{"compound": "Co", "space_group": "P63/mmc", "system": "Ir on Co's site at the basal ⟨a⟩ edge dislocation, Burgers vector 1/3⟨11-20⟩, line along ⟨1-100⟩, glide plane (0001), one defect per 8.7 Å of line", "method": "RPBE", "shortest bond length of Ir at the dislocation core [Å]": 2.54, "Löwdin charge on Ir at the dislocation core [e]": -0.17, "local magnetic moment of Ir at the dislocation core (Hirshfeld partitioning) [μ_B]": 0.51, "distance from the dislocation core center to the most stable site [Å]": 5.4, "excess Voronoi cell volume at its preferred segregation site in the solute-free core [%]": 4.3}
{"compound": "one extra Ir atom in porous carbon-doped silicon oxide (SiCOH) with two methyl groups for each three Si", "system": "charge state q = 0, lowest-energy site per supercell, averaged over supercells", "method": "r²SCAN", "remark": "this method missed its lab check; the glass is a bond-switching model", "nearest-neighbor distance of Ir [Å]": 1.69}